First-principles data

LDA run on anatase GeO2, stress-free, space group I41/amd, the ideal anatase cell's axes a ≤ b (remark: the same calculation in PBEsol on the r2SCAN+rVV10 structure missed its lab check) finished: electronic contribution to the permittivity along a = 3.91, ion-clamped dielectric constant along b = 3.91, high-frequency dielectric constant along c = 3.98
LDA run on perovskite LaAlO3, (111) film at 0% biaxial strain, space group Imma, pseudocubic axes a ≤ b ≤ c (remark: the same calculation in PBEsol on the r2SCAN+rVV10 structure missed its lab check) finished: electronic contribution to the permittivity along a = 4.72, ion-clamped dielectric constant along b = 4.77, high-frequency dielectric constant along c = 4.78
LDA run on BaTiO3 (perovskite, 8 f.u. cell, 2 Ca in place of Ba), one quasi-random atomic arrangement, vanishing stress tensor, symmetry P4mm, pseudo-cubic axes a, b, c from shortest to longest (remark: the same calculation in PBEsol on the r2SCAN+rVV10 structure missed its lab check) finished: electronic contribution to the permittivity along a = 6.38, ion-clamped dielectric constant along b = 6.38, high-frequency dielectric constant along c = 5.80
LDA run on rutile TiO2, (110) film strained 50% of the way to the lattice of SnO2, space group Ima2, the ideal rutile cell's axes a ≤ b (remark: the same calculation in PBEsol on the r2SCAN+rVV10 structure missed its lab check; its symmetry isn't settled) finished: electronic contribution to the permittivity along a = 7.24, ion-clamped dielectric constant along b = 7.24, high-frequency dielectric constant along c = 7.86
LDA run on Be-doped anatase TiO2 with 1 Be substituting for Ti and 1 oxygen vacancy per 8 formula units, minimum-energy configuration among those examined, symmetry P1, at zero applied stress, ideal anatase axes ordered a ≤ b (remark: the same calculation in PBEsol on the r2SCAN+rVV10 structure missed its lab check) finished: electronic contribution to the permittivity along a = 5.90, ion-clamped dielectric constant along b = 5.34, high-frequency dielectric constant along c = 5.52
PBEsol on r2SCAN+rVV10 geometries run on LaLuO3 (perovskite), (001)-oriented film under -2% biaxial strain, space group P21/m, pseudocubic setting with a ≤ b (remark: this method missed its lab check) finished: electronic contribution to the permittivity along a = 4.72, ion-clamped dielectric constant along b = 4.53, high-frequency dielectric constant along c = 4.76
LDA run on TiO2:Nd (rutile, 2 Nd_Ti + 1 V_O in 8 f.u.), stress-free P1 cell, most stable atomic arrangement found, axes from the ideal rutile unit cell (a ≤ b) (remark: the same calculation in PBEsol on the r2SCAN+rVV10 structure missed its lab check; the rutile cell is partly reconstructed) finished: electronic contribution to the permittivity along a = 5.02, ion-clamped dielectric constant along b = 5.11, high-frequency dielectric constant along c = 5.57
GGA-PBEsol run on (Y, Ta) co-doped CaTiO3 perovskite (1 Y and 1 Ta on Ti sites per 8 f.u.), most stable configuration found, fully relaxed, P1 symmetry, pseudocubic a ≤ b ≤ c (remark: the same calculation in PBEsol on the r2SCAN+rVV10 structure missed its lab check) finished: electronic contribution to the permittivity along a = 5.57, ion-clamped dielectric constant along b = 5.56, high-frequency dielectric constant along c = 5.38